Relaxed structures from a DFT study of Ar at the coincidence interface of Mo(110) with Al-terminated α-Al2O3(0001)

They can include metastable forms and reference structures, such as a clean host or a free molecule. Learned potentials proposed many of the starting structures, and made any amorphous part.

A periodic cell (Al32ArMo69O48), relaxed in r2SCAN with the first 27 atoms held:
150
Lattice="6.3667 5.1451 0 -5.4572 7.7176 0 0.1768 0.0924 24.0714" pbc="T T T"
O 5.239 6.445 20.442
O 1.099 3.025 20.467
O 3.167 4.872 20.519
O 0.704 5.77 20.513
O -1.648 6.896 20.548
O 0.429 8.667 20.546
O -2.083 9.647 20.523
O 0.149 11.355 20.457
O -1.373 4.248 20.568
O 2.981 7.551 20.59
O -4.165 8.044 20.561
O 2.474 10.257 20.609
Al -0.515 2.808 21.089
Al 4.003 3.462 21.083
Al -3.272 6.664 21.111
Al 1.34 7.282 21.09
Mo -1.256 5.036 23.339
Mo 3.264 7.663 23.337
Mo 2.335 2.534 23.378
Mo 1.412 5.126 23.393
Mo -4.881 7.73 23.399
Mo 2.358 10.253 23.37
Mo 4.191 5.142 23.454
Mo -2.11 7.685 23.47
Mo -0.348 10.283 23.501
Mo 0.545 7.733 23.584
Mo -0.367 2.527 23.663
Mo 1.299 1.146 1.512
Mo -2.387 3.745 1.486
Mo 3.076 3.732 1.477
Mo 0.379 3.762 1.537
Mo -3.26 6.303 1.471
Mo -0.552 6.292 1.522
Mo 2.187 6.315 1.494
Mo -1.467 8.902 1.536
Mo 1.302 8.884 1.531
Mo 0.385 11.455 1.485
Mo 4.884 6.285 1.559
Mo 2.17 2.442 3.741
Mo -0.553 2.451 3.736
Mo -1.467 5.021 3.737
Mo 1.271 5.016 3.736
Mo 3.993 5.012 3.732
Mo -5.093 7.588 3.738
Mo -2.372 7.59 3.742
Mo 0.362 7.586 3.739
Mo 3.085 7.599 3.748
Mo -0.559 10.165 3.735
Mo 2.178 10.169 3.731
Mo 1.251 1.158 5.953
Mo -2.379 3.722 5.961
Mo 0.349 3.725 5.958
Mo 3.081 3.734 5.963
Mo -3.29 6.294 5.963
Mo -0.566 6.303 5.958
Mo 2.158 6.304 5.953
Mo 4.89 6.293 5.957
Mo -1.478 8.868 5.952
Mo 1.252 8.872 5.971
Mo 0.35 11.435 5.955
Mo 3.96 5.013 8.136
Mo -0.574 2.439 8.192
Mo 2.172 2.439 8.175
Mo -1.455 5.004 8.175
Mo 1.264 5.025 8.185
Mo -5.161 7.579 8.166
Mo -2.398 7.57 8.191
Mo 0.346 7.582 8.17
Mo 3.09 7.565 8.185
Mo -0.584 10.149 8.172
Mo 2.172 10.143 8.184
Mo 0.25 11.474 10.21
Mo -3.225 6.281 10.301
Mo 1.254 8.739 10.31
Mo 1.18 1.068 10.359
Mo -2.36 3.73 10.432
Mo 0.462 3.75 10.381
Mo -0.566 6.306 10.418
Mo 2.184 6.288 10.358
Mo -1.533 8.863 10.427
Mo 3.072 3.674 10.45
Mo 4.869 6.288 10.453
Ar 1.312 10.396 12.143
Mo 2.133 1.963 12.401
Mo -0.476 2.619 12.368
Mo -1.373 5.013 12.379
Al 2.957 7.84 12.967
Al 1.699 4.686 13.196
Al 6.122 5.214 13.41
Al -0.97 8.436 13.364
O 0.046 4.356 13.948
O 2.322 6.251 13.856
O 0.473 1.642 14.012
O 2.478 3.278 14.036
O -2.245 5.597 14.007
O -0.206 7.023 14.039
O 4.444 7.653 13.962
O -2.662 8.387 14.005
O 1.889 8.775 14.023
O 4.556 5.011 14.077
O -0.423 9.945 14.09
O 1.597 11.674 14.13
Al 4.084 3.499 14.949
Al -3.232 6.786 14.94
Al 1.279 7.373 14.997
Al -0.542 2.916 15.089
Al 1.076 10.113 15.204
Al -0.828 5.691 15.28
Al 3.778 6.209 15.279
Al 1.951 1.791 15.389
O 0.768 5.949 16.149
O 0.908 3.06 16.218
O -1.353 4.101 16.17
O 3.187 4.689 16.153
O 5.318 6.632 16.192
O -1.816 6.947 16.209
O 2.765 7.51 16.194
O -4.057 7.949 16.188
O 0.504 8.539 16.219
O -1.963 9.85 16.224
O 2.598 10.489 16.185
O 0.021 11.39 16.225
Al 3.423 9.09 17.048
Al 1.625 4.601 17.066
Al 6.164 5.207 17.056
Al -1.1 8.453 17.09
Al -0.438 2.836 17.639
Al 4.111 3.47 17.563
Al -3.18 6.69 17.57
Al 1.368 7.356 17.578
O 4.765 5.027 18.333
O 0.416 1.422 18.354
O 2.488 3.381 18.365
O 0.222 4.395 18.357
O -2.336 5.306 18.404
O 2.223 5.96 18.372
O -0.247 7.212 18.393
O 4.302 7.892 18.389
O -2.512 8.23 18.383
O 2.053 8.878 18.394
O -0.516 9.776 18.385
O 1.582 11.716 18.389
Al 1.918 1.763 19.391
Al -0.791 5.648 19.407
Al 3.764 6.285 19.38
Al 1.007 10.114 19.406
Al 1.652 4.524 19.631
Al 6.169 5.149 19.633
Al -1.101 8.386 19.673
Al 3.475 9.053 19.673

A periodic cell (Al32ArMo69O48), relaxed in r2SCAN with the first 27 atoms held:
150
Lattice="6.3667 5.1451 0 -5.4572 7.7176 0 0.1768 0.0924 24.0714" pbc="T T T"
O 5.239 6.445 20.442
O 1.099 3.025 20.467
O 3.167 4.872 20.519
O 0.704 5.77 20.513
O -1.648 6.896 20.548
O 0.429 8.667 20.546
O -2.083 9.647 20.523
O 0.149 11.355 20.457
O -1.373 4.248 20.568
O 2.981 7.551 20.59
O -4.165 8.044 20.561
O 2.474 10.257 20.609
Al -0.515 2.808 21.089
Al 4.003 3.462 21.083
Al -3.272 6.664 21.111
Al 1.34 7.282 21.09
Mo -1.256 5.036 23.339
Mo 3.264 7.663 23.337
Mo 2.335 2.534 23.378
Mo 1.412 5.126 23.393
Mo -4.881 7.73 23.399
Mo 2.358 10.253 23.37
Mo 4.191 5.142 23.454
Mo -2.11 7.685 23.47
Mo -0.348 10.283 23.501
Mo 0.545 7.733 23.584
Mo -0.367 2.527 23.663
Mo 1.3 1.146 1.513
Mo -2.384 3.745 1.495
Mo 3.077 3.729 1.483
Mo 0.383 3.76 1.54
Mo -3.257 6.306 1.475
Mo -0.549 6.291 1.524
Mo 2.188 6.315 1.497
Mo -1.464 8.9 1.539
Mo 1.305 8.886 1.536
Mo 0.387 11.452 1.491
Mo 4.886 6.28 1.563
Mo -0.545 2.444 3.747
Mo 2.186 2.441 3.748
Mo -1.465 5.013 3.733
Mo 1.274 5.014 3.743
Mo 4.003 5.013 3.738
Mo -2.371 7.585 3.749
Mo -0.549 10.168 3.747
Mo 2.182 10.164 3.745
Mo -5.088 7.585 3.753
Mo 0.358 7.59 3.752
Mo 3.087 7.595 3.753
Mo 1.25 1.14 5.964
Mo -2.379 3.727 5.97
Mo 0.353 3.724 5.962
Mo 3.084 3.728 5.976
Mo -3.276 6.293 5.97
Mo -0.549 6.31 5.963
Mo 2.173 6.295 5.962
Mo 4.888 6.289 5.965
Mo -1.47 8.878 5.984
Mo 1.256 8.873 5.977
Mo 0.357 11.427 5.972
Mo -0.564 2.426 8.17
Mo 2.177 2.435 8.181
Mo -1.46 4.997 8.176
Mo 1.258 5.034 8.172
Mo 4.001 4.98 8.176
Mo -5.143 7.557 8.197
Mo -2.388 7.567 8.178
Mo 0.35 7.598 8.165
Mo 3.055 7.582 8.176
Mo -0.56 10.14 8.226
Mo 2.14 10.152 8.226
Mo 1.171 1.063 10.319
Mo 2.97 3.643 10.375
Mo -2.355 3.68 10.368
Mo 0.437 3.737 10.362
Mo -3.224 6.326 10.391
Mo -0.519 6.334 10.372
Mo 2.164 6.287 10.356
Mo 4.836 6.371 10.393
Mo -1.488 8.803 10.391
Mo 1.342 8.849 10.475
Ar -0.259 11.404 11.669
Mo 2.077 1.927 12.377
Mo -0.48 2.562 12.354
Mo -1.403 5.02 12.371
Mo 2.517 10.28 12.413
Al 2.981 7.677 12.867
Al 1.684 4.67 13.135
Al -0.949 8.456 13.297
Al 6.191 5.247 13.424
O 0.021 4.362 13.909
O 2.321 6.219 13.871
O 1.668 11.569 13.934
O 2.505 3.29 13.995
O -0.214 7.029 14.024
O 4.436 7.631 13.957
O -2.654 8.383 13.992
O 1.918 8.791 13.954
O 0.493 1.656 14.054
O 4.63 5.024 14.109
O -2.273 5.596 14.086
O -0.395 9.947 14.09
Al 4.088 3.507 14.934
Al -3.225 6.816 14.965
Al 1.285 7.362 14.97
Al -0.55 2.932 15.077
Al -0.831 5.703 15.291
Al 3.793 6.219 15.277
Al 1.032 10.086 15.266
Al 1.956 1.818 15.361
O 3.198 4.693 16.147
O 0.767 5.958 16.144
O -4.095 7.95 16.128
O 0.913 3.08 16.203
O -1.354 4.112 16.17
O 5.316 6.655 16.207
O -1.827 6.958 16.227
O 2.758 7.529 16.168
O 0.502 8.533 16.201
O -1.96 9.857 16.213
O 2.573 10.499 16.179
O 0.039 11.398 16.207
Al 3.423 9.094 17.05
Al 1.628 4.605 17.063
Al 6.162 5.226 17.066
Al -1.106 8.46 17.096
Al -0.439 2.843 17.632
Al 4.107 3.478 17.559
Al -3.177 6.687 17.592
Al 1.368 7.354 17.574
O 0.421 1.427 18.344
O 4.767 5.028 18.328
O 2.488 3.386 18.359
O 0.222 4.4 18.353
O -2.337 5.304 18.401
O 2.227 5.964 18.362
O -0.249 7.22 18.387
O 4.299 7.897 18.384
O -2.52 8.237 18.377
O 2.049 8.881 18.384
O -0.514 9.782 18.373
O 1.581 11.725 18.383
Al 1.915 1.764 19.4
Al -0.79 5.646 19.415
Al 3.762 6.287 19.386
Al 1.005 10.111 19.416
Al 1.652 4.523 19.633
Al 6.168 5.149 19.641
Al -1.102 8.386 19.68
Al 3.474 9.051 19.679

A periodic cell (Al32ArMo69O48), relaxed in r2SCAN with the first 27 atoms held:
150
Lattice="6.3667 5.1451 0 -5.4572 7.7176 0 0.1768 0.0924 24.0714" pbc="T T T"
O 5.239 6.445 20.442
O 1.099 3.025 20.467
O 3.167 4.872 20.519
O 0.704 5.77 20.513
O -1.648 6.896 20.548
O 0.429 8.667 20.546
O -2.083 9.647 20.523
O 0.149 11.355 20.457
O -1.373 4.248 20.568
O 2.981 7.551 20.59
O -4.165 8.044 20.561
O 2.474 10.257 20.609
Al -0.515 2.808 21.089
Al 4.003 3.462 21.083
Al -3.272 6.664 21.111
Al 1.34 7.282 21.09
Mo -1.256 5.036 23.339
Mo 3.264 7.663 23.337
Mo 2.335 2.534 23.378
Mo 1.412 5.126 23.393
Mo -4.881 7.73 23.399
Mo 2.358 10.253 23.37
Mo 4.191 5.142 23.454
Mo -2.11 7.685 23.47
Mo -0.348 10.283 23.501
Mo 0.545 7.733 23.584
Mo -0.367 2.527 23.663
Mo 1.32 1.161 1.515
Mo 3.096 3.748 1.483
Mo -2.365 3.761 1.497
Mo 0.399 3.773 1.54
Mo -3.24 6.317 1.474
Mo -0.531 6.308 1.528
Mo 2.207 6.329 1.499
Mo -1.448 8.918 1.543
Mo 1.323 8.898 1.533
Mo 0.405 11.469 1.49
Mo 4.902 6.297 1.569
Mo -1.432 5.039 3.737
Mo 1.308 5.039 3.745
Mo 4.031 5.037 3.744
Mo -5.059 7.612 3.747
Mo -0.519 10.193 3.743
Mo 2.214 10.193 3.745
Mo -0.509 2.468 3.75
Mo 2.213 2.471 3.758
Mo -2.334 7.615 3.756
Mo 0.398 7.613 3.75
Mo 3.12 7.624 3.761
Mo 1.318 1.201 5.979
Mo -2.323 3.762 5.965
Mo 0.398 3.776 5.968
Mo 3.142 3.77 5.989
Mo -3.225 6.341 5.968
Mo -0.496 6.344 5.976
Mo 2.226 6.335 5.962
Mo 4.946 6.334 5.976
Mo -1.414 8.913 5.967
Mo 1.301 8.915 5.984
Mo 0.412 11.479 5.969
Mo -0.501 2.486 8.178
Mo 2.249 2.491 8.172
Mo 4.048 5.041 8.191
Mo -1.401 5.07 8.191
Mo 1.344 5.061 8.213
Mo -5.072 7.617 8.172
Mo -2.303 7.63 8.2
Mo 0.424 7.638 8.152
Mo 3.136 7.623 8.198
Mo -0.509 10.198 8.218
Mo 2.235 10.194 8.182
Mo 1.255 1.204 10.345
Mo 2.227 6.383 10.331
Mo 0.599 11.562 10.349
Mo -2.294 3.794 10.38
Mo 0.514 3.83 10.401
Mo -3.217 6.367 10.399
Mo -0.483 6.398 10.419
Mo 4.944 6.38 10.407
Mo -1.422 8.804 10.385
Mo 1.359 8.898 10.467
Ar 3.857 3.563 11.661
Mo -0.5 2.62 12.343
Mo -1.415 5.063 12.384
Mo 2.343 10.31 12.425
Mo 2.001 1.967 12.474
Al 2.952 7.683 12.839
Al 1.531 4.686 13.211
Al 6.102 5.094 13.173
Al -0.987 8.432 13.31
O 0.46 1.53 13.908
O 2.288 6.21 13.857
O 4.402 7.611 13.939
O 1.895 8.789 13.933
O -0.058 4.362 14.001
O 4.593 4.979 14.048
O -0.24 7.005 14.024
O -2.666 8.371 14.048
O 1.609 11.545 13.986
O 2.419 3.306 14.055
O -2.328 5.577 14.074
O -0.437 9.942 14.07
Al 4.057 3.501 14.937
Al -3.265 6.804 14.97
Al 1.261 7.356 14.969
Al -0.599 2.894 15.077
Al 3.776 6.19 15.228
Al -0.867 5.672 15.306
Al 1 10.095 15.268
Al 1.94 1.78 15.39
O 3.178 4.689 16.136
O 0.745 5.945 16.146
O -4.112 7.934 16.149
O 0.877 3.042 16.19
O -1.383 4.079 16.189
O 5.295 6.62 16.169
O -1.848 6.937 16.233
O 2.737 7.513 16.153
O 0.479 8.528 16.188
O -1.977 9.848 16.224
O 2.549 10.482 16.186
O 0.009 11.389 16.209
Al 1.614 4.592 17.057
Al 6.138 5.214 17.058
Al -1.12 8.445 17.098
Al 3.394 9.076 17.051
Al -0.458 2.841 17.634
Al 4.097 3.466 17.564
Al -3.192 6.677 17.596
Al 1.357 7.337 17.571
O 0.405 1.422 18.34
O 0.214 4.392 18.349
O 4.755 5.021 18.328
O 2.474 3.379 18.352
O -2.348 5.296 18.407
O 2.218 5.954 18.361
O -0.258 7.213 18.384
O 4.285 7.882 18.383
O -2.529 8.229 18.38
O 2.037 8.867 18.383
O -0.521 9.773 18.375
O 1.567 11.715 18.385
Al 1.908 1.76 19.401
Al -0.796 5.644 19.417
Al 3.758 6.283 19.387
Al 1.001 10.108 19.417
Al 1.65 4.523 19.632
Al 6.165 5.147 19.639
Al -1.104 8.385 19.682
Al 3.471 9.049 19.68

A periodic cell (Al32ArMo70O48), relaxed in r2SCAN with the first 27 atoms held:
151
Lattice="6.3667 5.1451 0 -5.4572 7.7176 0 0.1768 0.0924 24.0714" pbc="T T T"
O 5.239 6.445 20.442
O 1.099 3.025 20.467
O 3.167 4.872 20.519
O 0.704 5.77 20.513
O -1.648 6.896 20.548
O 0.429 8.667 20.546
O -2.083 9.647 20.523
O 0.149 11.355 20.457
O -1.373 4.248 20.568
O 2.981 7.551 20.59
O -4.165 8.044 20.561
O 2.474 10.257 20.609
Al -0.515 2.808 21.089
Al 4.003 3.462 21.083
Al -3.272 6.664 21.111
Al 1.34 7.282 21.09
Mo -1.256 5.036 23.339
Mo 3.264 7.663 23.337
Mo 2.335 2.534 23.378
Mo 1.412 5.126 23.393
Mo -4.881 7.73 23.399
Mo 2.358 10.253 23.37
Mo 4.191 5.142 23.454
Mo -2.11 7.685 23.47
Mo -0.348 10.283 23.501
Mo 0.545 7.733 23.584
Mo -0.367 2.527 23.663
Mo 1.285 1.134 1.504
Mo -2.401 3.734 1.483
Mo 3.06 3.72 1.47
Mo 0.365 3.752 1.532
Mo -3.274 6.293 1.463
Mo -0.567 6.279 1.511
Mo 2.17 6.304 1.488
Mo -1.482 8.89 1.527
Mo 1.289 8.875 1.526
Mo 0.37 11.446 1.479
Mo 4.866 6.272 1.55
Mo -0.579 2.428 3.727
Mo 2.146 2.425 3.728
Mo -1.501 4.996 3.718
Mo 1.239 4.995 3.72
Mo 3.967 4.994 3.721
Mo -5.125 7.571 3.725
Mo -2.401 7.568 3.731
Mo 0.327 7.571 3.729
Mo 3.053 7.578 3.734
Mo -0.587 10.149 3.722
Mo 2.144 10.151 3.72
Mo 1.198 1.125 5.936
Mo -2.428 3.694 5.936
Mo 0.302 3.693 5.934
Mo 3.037 3.701 5.944
Mo -3.34 6.278 5.935
Mo -0.602 6.277 5.935
Mo 2.123 6.265 5.931
Mo 4.843 6.26 5.939
Mo -1.53 8.848 5.939
Mo 1.203 8.843 5.945
Mo 0.307 11.404 5.943
Mo -1.562 4.96 8.13
Mo 1.195 4.974 8.14
Mo 3.926 4.96 8.13
Mo -2.466 7.545 8.132
Mo 0.279 7.561 8.104
Mo -0.633 2.392 8.163
Mo 2.13 2.404 8.16
Mo 3.014 7.521 8.153
Mo -5.208 7.551 8.165
Mo -0.641 10.121 8.164
Mo 2.08 10.119 8.164
Mo 2.158 6.19 10.198
Mo -0.763 6.262 10.243
Mo 1.141 1.062 10.339
Mo 0.319 3.691 10.3
Mo -3.386 6.275 10.329
Mo 3.012 3.637 10.441
Mo 3.861 8.773 10.372
Mo -1.581 8.866 10.421
Mo 1.151 8.9 10.358
Mo 0.281 11.418 10.395
Mo 4.826 6.219 10.474
Ar 0.734 6.579 12.123
Mo -0.533 2.557 12.335
Mo -1.644 4.942 12.318
Mo 2.085 10.224 12.346
Mo 2.059 2.012 12.377
Al 3.089 7.732 12.921
Al 6.083 5.094 13.156
Al 1.79 4.592 13.356
Al -1 8.555 13.386
O 0.461 1.594 13.928
O 0.067 4.398 13.923
O 2.384 6.227 13.946
O 1.962 8.784 13.942
O 4.472 7.657 14.009
O -2.674 8.395 14.012
O 1.653 11.564 13.952
O 2.531 3.205 14.13
O 4.616 5.003 14.097
O -2.205 5.634 14.07
O -0.336 10.001 14.113
O -0.232 7.19 14.2
Al -3.22 6.816 14.937
Al 4.127 3.519 14.983
Al 1.325 7.404 15.044
Al -0.493 2.934 15.066
Al -0.806 5.726 15.296
Al 3.838 6.22 15.297
Al 1.049 10.133 15.333
Al 1.988 1.79 15.38
O -4.077 7.941 16.139
O 0.942 3.065 16.204
O -1.317 4.112 16.173
O 3.221 4.701 16.172
O 0.796 5.97 16.166
O 5.352 6.658 16.208
O -1.82 6.96 16.247
O 2.794 7.543 16.195
O -1.923 9.847 16.24
O 2.606 10.499 16.18
O 0.055 11.414 16.245
O 0.552 8.576 16.259
Al 1.646 4.609 17.078
Al 6.184 5.238 17.076
Al -1.085 8.453 17.113
Al 3.46 9.104 17.061
Al -0.428 2.846 17.627
Al 4.121 3.476 17.59
Al -3.164 6.696 17.586
Al 1.391 7.367 17.611
O 0.43 1.431 18.348
O 4.777 5.035 18.339
O 2.496 3.388 18.368
O 0.235 4.401 18.355
O -2.325 5.308 18.403
O 2.238 5.968 18.376
O -0.236 7.222 18.397
O 4.315 7.901 18.39
O -2.51 8.239 18.388
O 2.069 8.89 18.403
O -0.503 9.783 18.395
O 1.595 11.727 18.389
Al 1.918 1.763 19.403
Al -0.786 5.647 19.416
Al 3.769 6.288 19.392
Al 1.013 10.113 19.424
Al 1.653 4.523 19.64
Al 6.171 5.148 19.644
Al -1.101 8.388 19.687
Al 3.478 9.052 19.683

A periodic cell (Al32ArMo70O48), relaxed in r2SCAN with the first 27 atoms held:
151
Lattice="6.3667 5.1451 0 -5.4572 7.7176 0 0.1768 0.0924 24.0714" pbc="T T T"
O 5.239 6.445 20.442
O 1.099 3.025 20.467
O 3.167 4.872 20.519
O 0.704 5.77 20.513
O -1.648 6.896 20.548
O 0.429 8.667 20.546
O -2.083 9.647 20.523
O 0.149 11.355 20.457
O -1.373 4.248 20.568
O 2.981 7.551 20.59
O -4.165 8.044 20.561
O 2.474 10.257 20.609
Al -0.515 2.808 21.089
Al 4.003 3.462 21.083
Al -3.272 6.664 21.111
Al 1.34 7.282 21.09
Mo -1.256 5.036 23.339
Mo 3.264 7.663 23.337
Mo 2.335 2.534 23.378
Mo 1.412 5.126 23.393
Mo -4.881 7.73 23.399
Mo 2.358 10.253 23.37
Mo 4.191 5.142 23.454
Mo -2.11 7.685 23.47
Mo -0.348 10.283 23.501
Mo 0.545 7.733 23.584
Mo -0.367 2.527 23.663
Mo 1.307 1.146 1.505
Mo -2.38 3.745 1.484
Mo 3.082 3.729 1.471
Mo 0.388 3.759 1.532
Mo -3.252 6.303 1.463
Mo -0.544 6.29 1.516
Mo 2.194 6.314 1.487
Mo -1.46 8.9 1.531
Mo 1.31 8.884 1.525
Mo 0.393 11.453 1.48
Mo 4.89 6.28 1.554
Mo -0.537 2.445 3.727
Mo 2.19 2.44 3.733
Mo -1.454 5.012 3.719
Mo 1.285 5.012 3.727
Mo 4.011 5.01 3.721
Mo -5.076 7.584 3.729
Mo -2.353 7.582 3.733
Mo 0.373 7.583 3.73
Mo 3.097 7.593 3.737
Mo -0.541 10.163 3.723
Mo 2.193 10.161 3.727
Mo 1.273 1.148 5.933
Mo -2.352 3.715 5.942
Mo 0.367 3.727 5.944
Mo -3.26 6.292 5.943
Mo -0.532 6.303 5.947
Mo 2.188 6.293 5.937
Mo 4.908 6.29 5.942
Mo -1.456 8.866 5.943
Mo 0.376 11.428 5.938
Mo 3.108 3.725 5.954
Mo 1.272 8.864 5.954
Mo 2.193 2.433 8.148
Mo 4.002 4.999 8.13
Mo -5.105 7.57 8.13
Mo 0.379 7.581 8.14
Mo 2.2 10.122 8.143
Mo -0.545 2.429 8.157
Mo -1.443 5.003 8.162
Mo 1.28 5.017 8.157
Mo -2.356 7.57 8.163
Mo 3.088 7.567 8.167
Mo -0.536 10.136 8.172
Mo 0.489 11.366 10.203
Mo 1.183 1.069 10.341
Mo 0.431 3.735 10.35
Mo 3.022 3.688 10.344
Mo 2.185 6.278 10.341
Mo -2.35 3.707 10.354
Mo -3.232 6.305 10.373
Mo -0.524 6.325 10.384
Mo 4.874 6.326 10.393
Mo -1.476 8.815 10.384
Mo 1.317 8.82 10.458
Ar -0.831 11.402 12.216
Mo -0.509 2.559 12.342
Mo 2.046 1.943 12.367
Mo -1.431 5.014 12.359
Mo 2.409 10.278 12.403
Al 2.967 7.663 12.857
Al 1.636 4.689 13.164
Al -0.969 8.449 13.318
Al 6.202 5.276 13.432
O -0.001 4.389 13.931
O 2.325 6.217 13.888
O 1.633 11.566 13.938
O 2.522 3.329 14.001
O -0.219 7.032 14.037
O 4.427 7.648 13.951
O -2.679 8.385 13.996
O 1.912 8.794 13.95
O 0.492 1.689 14.055
O -2.304 5.598 14.056
O -0.42 9.911 14.188
O 4.69 5.068 14.253
Al 4.075 3.52 15.017
Al -3.244 6.814 14.96
Al 1.28 7.365 14.979
Al -0.559 2.948 15.078
Al -0.84 5.706 15.283
Al 3.789 6.238 15.326
Al 1.017 10.083 15.314
Al 1.945 1.821 15.367
O -4.114 7.95 16.123
O 0.908 3.092 16.205
O -1.367 4.127 16.167
O 3.19 4.705 16.188
O 0.761 5.963 16.15
O 5.314 6.689 16.24
O -1.84 6.961 16.22
O 2.753 7.541 16.177
O 0.501 8.526 16.226
O -1.985 9.861 16.243
O 2.568 10.501 16.183
O 0.032 11.385 16.262
Al 1.614 4.61 17.074
Al 6.156 5.233 17.078
Al -1.117 8.456 17.103
Al 3.423 9.101 17.062
Al -0.443 2.84 17.637
Al 4.101 3.479 17.603
Al -3.183 6.688 17.595
Al 1.36 7.357 17.584
O 0.421 1.427 18.35
O 4.764 5.035 18.343
O 2.479 3.386 18.375
O 0.216 4.4 18.357
O -2.341 5.307 18.403
O 2.22 5.97 18.37
O -0.258 7.217 18.391
O 4.296 7.903 18.391
O -2.525 8.233 18.379
O 2.046 8.884 18.39
O -0.519 9.775 18.387
O 1.579 11.727 18.39
Al 1.913 1.763 19.405
Al -0.792 5.647 19.417
Al 3.759 6.289 19.393
Al 1.005 10.11 19.422
Al 1.649 4.524 19.64
Al 6.168 5.149 19.647
Al -1.103 8.385 19.684
Al 3.473 9.052 19.683

A periodic cell (Al32ArMo69O48), relaxed in r2SCAN with the first 27 atoms held:
150
Lattice="6.3667 5.1451 0 -5.4572 7.7176 0 0.1768 0.0924 24.0714" pbc="T T T"
O 5.239 6.445 20.442
O 1.099 3.025 20.467
O 3.167 4.872 20.519
O 0.704 5.77 20.513
O -1.648 6.896 20.548
O 0.429 8.667 20.546
O -2.083 9.647 20.523
O 0.149 11.355 20.457
O -1.373 4.248 20.568
O 2.981 7.551 20.59
O -4.165 8.044 20.561
O 2.474 10.257 20.609
Al -0.515 2.808 21.089
Al 4.003 3.462 21.083
Al -3.272 6.664 21.111
Al 1.34 7.282 21.09
Mo -1.256 5.036 23.339
Mo 3.264 7.663 23.337
Mo 2.335 2.534 23.378
Mo 1.412 5.126 23.393
Mo -4.881 7.73 23.399
Mo 2.358 10.253 23.37
Mo 4.191 5.142 23.454
Mo -2.11 7.685 23.47
Mo -0.348 10.283 23.501
Mo 0.545 7.733 23.584
Mo -0.367 2.527 23.663
Mo 1.327 1.151 1.514
Mo 3.104 3.739 1.484
Mo -2.354 3.757 1.497
Mo 0.414 3.766 1.541
Mo -3.227 6.313 1.476
Mo -0.519 6.302 1.529
Mo 2.219 6.325 1.501
Mo -1.439 8.91 1.544
Mo 1.338 8.89 1.532
Mo 0.415 11.456 1.491
Mo 4.917 6.287 1.566
Mo -0.488 2.457 3.748
Mo -1.404 5.02 3.741
Mo 1.332 5.026 3.745
Mo 4.062 5.018 3.742
Mo -0.483 10.174 3.741
Mo 2.242 10.171 3.748
Mo 2.241 2.459 3.763
Mo -5.023 7.599 3.753
Mo -2.306 7.596 3.756
Mo 0.417 7.594 3.757
Mo 3.15 7.601 3.758
Mo 1.344 1.162 5.964
Mo -2.276 3.741 5.979
Mo 0.44 3.735 5.986
Mo 3.176 3.738 5.967
Mo -3.182 6.307 5.971
Mo -0.448 6.321 5.971
Mo 2.273 6.308 5.967
Mo 4.99 6.308 5.978
Mo -1.384 8.891 5.984
Mo 1.359 8.89 5.977
Mo 0.444 11.448 5.975
Mo -0.434 2.444 8.2
Mo 2.295 2.47 8.219
Mo -1.356 5.017 8.202
Mo 1.395 5.028 8.195
Mo 4.107 5.004 8.194
Mo -5 7.57 8.174
Mo -2.265 7.612 8.17
Mo 0.48 7.609 8.171
Mo 3.205 7.598 8.208
Mo -0.431 10.162 8.228
Mo 2.278 10.161 8.201
Mo 1.342 1.094 10.318
Mo 4.972 6.101 10.336
Mo 2.338 6.294 10.348
Mo -0.341 6.464 10.341
Mo -2.243 3.796 10.35
Mo -3.1 6.344 10.413
Mo 0.504 11.408 10.426
Mo 3.202 3.639 10.493
Mo 0.626 3.909 10.52
Mo -1.293 8.873 10.486
Mo 1.48 8.913 10.496
Ar -0.869 2.674 12.056
Mo 2.242 1.988 12.34
Mo -1.21 5.664 12.454
Mo 2.62 10.406 12.474
Al 2.834 7.733 13.005
Al 1.569 4.663 13.211
Al 6.135 5.233 13.308
Al -0.963 8.567 13.322
O 2.184 6.224 13.872
O 1.656 11.605 13.934
O 0.475 1.637 13.961
O 2.441 3.309 14.012
O -0.082 4.46 13.957
O 4.577 5.058 14.048
O -0.315 7.035 13.975
O -2.658 8.405 14.009
O 1.768 8.82 13.976
O -2.363 5.589 14.107
O 4.217 7.64 14.099
O -0.434 10.032 14.097
Al -0.607 2.891 14.928
Al 4.04 3.567 14.919
Al -3.265 6.866 14.988
Al 1.188 7.354 15.013
Al 1.887 1.833 15.312
Al 3.756 6.263 15.27
Al 0.985 10.111 15.269
Al -0.9 5.615 15.36
O 3.157 4.725 16.13
O 0.858 3.095 16.155
O -1.402 4.057 16.182
O 0.696 5.961 16.162
O 5.292 6.647 16.193
O -1.857 6.943 16.234
O 2.663 7.524 16.21
O -4.113 7.964 16.151
O 0.421 8.545 16.189
O -2.015 9.877 16.206
O 2.531 10.497 16.189
O 0 11.427 16.203
Al 1.59 4.592 17.046
Al 3.371 9.076 17.048
Al 6.131 5.245 17.054
Al -1.164 8.478 17.088
Al 4.083 3.482 17.546
Al -0.483 2.843 17.558
Al -3.206 6.683 17.597
Al 1.335 7.348 17.599
O 0.395 1.439 18.336
O 2.467 3.386 18.35
O 0.2 4.39 18.345
O 4.746 5.028 18.331
O -2.358 5.301 18.406
O 2.202 5.957 18.372
O -0.277 7.218 18.396
O 4.273 7.889 18.382
O -2.541 8.235 18.382
O 2.019 8.881 18.394
O -0.537 9.786 18.371
O 1.559 11.722 18.389
Al 1.901 1.772 19.383
Al -0.797 5.641 19.406
Al 3.757 6.288 19.376
Al 0.994 10.116 19.409
Al 1.646 4.525 19.622
Al 6.163 5.153 19.632
Al -1.108 8.386 19.676
Al 3.471 9.05 19.673
